DFT results

Task: estimate the hybrid DFT (HSE06) result for WP (I41md) (remark: doubtful: it includes the strain energy of another functional's geometry).
Answer: energy relative to the Pnma phase 13.95 meV per atom

Task: estimate the vdW-DF-cx result for VS (P63mc) (remark: doubtful: it includes the strain energy of another functional's geometry).
Answer: energy relative to the Pnma phase 565.1 meV per atom